Computed values

| Compound | Symmetry | Case | Theory | Result |
|---|---|---|---|---|
| Nb₂CSe₂ | P-3m1 | (0001) surface plane | r²SCAN+D4 | surface energy 0.16 J/m² |
| InZnGeAs₃ | C222₁ | temperature: 300 | r²SCAN+rVV10 | lattice thermal conductivity along c at 300 K by the Boltzmann equation in r2SCAN 13.31 W/(m K) |